Simulation summary

* TaScSr2O6 in P4/mmm: SevenNet-l3i5+D3(BJ) (machine-learned potential) bulk modulus 156 GPa
* Pd3Co3Fe2 in P4mm: PBEsol mass density 10.23 g/cm3, mean NN distance 2.506 Å, a-axis lattice constant 3.707 Å, unit-cell parameter c 7.181 Å, mean Pd-site bond distance (CN = 12) 2.651 Å
* AlGaIn2N4 in P3m1: PET-OMat-S (machine-learned potential) G_VRH 72.90 GPa, Hill Young's modulus E_H 186.8 GPa, elastic stiffness constant C11 240.5 GPa, elastic stiffness constant C12 91.72 GPa, elastic stiffness constant C13 82.53 GPa, elastic stiffness constant C33 288.4 GPa
* AgAuBi2 in Immm: SCAN (remark: doubtful: it includes the strain energy of another functional's geometry) formation energy from the elements 0.1 eV/atom
* SnVSe4 in P2/m, -1.5% uniaxial strain along [010]: PBE+rVV10L DOS within ~0.4 eV of E_F 0.575 states/eV per atom, largest atomic spin magnetic moment 1.055 Bohr magnetons
* V2S5 in Cmmm, at 1 GPa: PBE V/N 22 Å³/atom
* Ti2Pt3Se10 in P-3m1, -1% biaxial strain in the (11-20) plane: PBE+D3(BJ) V/N 20 Å³/atom
* Li4Pt2AgAl in R-3m: r2SCAN (remark: doubtful: it includes the strain energy of another functional's geometry) formation energy from the elements -0.5 eV/atom